Co1 Ir1 Ti1 (Imma), same cell size and shape as WCoIr by r2SCAN → density of states within about 0.2 eV of the Fermi level 1.249 states/eV per atom
Ag1 Ru2 Ti1 (P4/mmm) by WC → density of states within about 0.2 eV of the Fermi level 1.153 states/eV per atom, mean Fermi velocity 3.102 10⁵ m/s